Computed values

Sn5GeSiC (Pm) | GGA-PBEsol | D_calc: 5.638 g/cm^3 | ⟨d_NN⟩: 2.345 angstrom | unit-cell parameter a: 7.192 angstrom | lattice parameter b: 4.160 angstrom | c-axis lattice parameter: 7.374 angstrom | lattice parameter β (conventional cell): 109.5 deg
hafnium tungsten titanium oxide HfW₂TiO₈ (Cmmm, No. 65) | r²SCAN | D_calc: 8.800 g/cm^3 | ⟨d_NN⟩: 1.992 angstrom | unit-cell parameter a: 6.688 angstrom | lattice parameter b: 6.903 angstrom | c-axis lattice parameter: 5.902 angstrom | avg. NN distance at the W site (6 neighbors): 2.033 angstrom